Calculated properties

Task: estimate the HSE06 result for silicon on the carbon site near the interface of SiO2 with the polar faces of 4H-SiC (model 3) (0.5 Å into the 4H-SiC from interface 2, the C face, (000-1), of 4H-SiC against SiO2, at a site bonded to 4 Si) (remark: one site in one model; includes a wider rearrangement of the stack; not converged with the cell's size; this method missed its lab check).
Answer: E(+1/0) − E_V in terms of the 4H-SiC valence band edge 0.63 eV, E_C − E(+1/0) for 4H-SiC 2.51 eV, E_t − E_v (+1/0), a-SiO2 3.27 eV and energy from the +1/0 transition level up to the amorphous SiO2 CBM 4.20 eV